Calculated properties

Task: estimate the DFT (r2SCAN) result for a dilute Zr solute in W in Im-3m.
Answer: heat of solution of Zr on W's site 0.20 eV, heat of solution of Zr on W's site at saturation 0.60 eV, change of volume by one atom of Zr on W's site 4.1 Å³ and binding energy of Zr on W's site with a vacancy 0.23 eV